At the rev-vdW-DF2 level, the reaction Rh(C2H4)2(acac)* + O* → Rh(C2H4)2* + CH3C(O)2CHC(CH3)O* on Rh(100) (acac: acetylacetonate) (remark: this method puts whole depositions too far uphill) shows a reaction energy (each species adsorbed separately) of -0.16 eV.